Q: What does optB88-vdW give for WIr4Ag3 (#139) (remark: doubtful: it includes the strain energy of another functional's geometry)?
A: The ΔHf is 0.30 eV per atom.

Task: estimate the LDA result for CoAu2In2 (#156) (remark: doubtful: it includes the strain energy of another functional's geometry).
Answer: ΔHf -0.04 eV per atom

Q: What does LDA give for MnSiAl2 (#139) (remark: doubtful)?
A: The ΔHf is -0.10 eV per atom.

Q: What does PBEsol give for B7P4Sb3 (#160)?
A: The ΔHf is 0.07 eV per atom.

Q: What does HSE06 give for Co2NiSi2 (#160) (remark: doubtful: it includes the strain energy of another functional's geometry)?
A: The ΔHf is -0.20 eV per atom.

Task: estimate the LDA result for SrRu2Ga5 (#71) (remark: doubtful: it includes the strain energy of another functional's geometry).
Answer: ΔHf -0.34 eV per atom

Q: What does r2SCAN+rVV10 give for NbMo2Te6 (C2/m)?
A: The ΔHf is -0.33 eV per atom.

Task: estimate the LDA result for W4Se5Te3 (#156) (remark: doubtful: it includes the strain energy of another functional's geometry).
Answer: ΔHf -0.35 eV per atom

Task: estimate the PBEsol result for Ru3PtNi2 (#51).
Answer: ΔHf 0.16 eV per atom

Q: What does rSCAN give for Pb7SnS6Se2 (#12) (remark: doubtful: it includes the strain energy of another functional's geometry)?
A: The ΔHf is -0.65 eV per atom.

Q: What does optB88-vdW give for RuPtNi4Si6 (#25)?
A: The ΔHf is -0.39 eV per atom.

Q: What does PBEsol give for VPSe (#71)?
A: The ΔHf is -0.66 eV per atom.

Task: estimate the HSE06 result for Fe3Pt2PdNi6 (#25) (remark: doubtful: it includes the strain energy of another functional's geometry).
Answer: ΔHf -0.34 eV per atom

Task: estimate the PET-MAD-S 1.6 (machine-learned potential) result for HfNbSe2Te2 (#12) (remark: doubtful: it includes the strain energy of another functional's geometry).
Answer: ΔHf -0.97 eV per atom

Q: What does PBEsol give for Ti2TaNbCo4Al4 (#8)?
A: The ΔHf is -0.34 eV per atom.

Task: estimate the r2SCAN result for B4 magnesium sulfide (started as wurtzite).
Answer: ΔHf -1.66 eV per atom
As measured, MgS (Fm-3m) has a formation enthalpy of -346 kJ/mol, or -1.793 eV/atom (298.15 K).